At the r²SCAN level, La2ZnN2 (space group I4/mmm) shows a compression modulus of 106 GPa.

According to r²SCAN, La2Ni2Al (space group Immm) has a compression modulus of 73 GPa.

According to r²SCAN, Y2RuZn3 (space group R-3m) has a compression modulus of 101 GPa.

At the r²SCAN level, Y6AuSe2S3 (space group C2/m) shows a compression modulus of 81 GPa.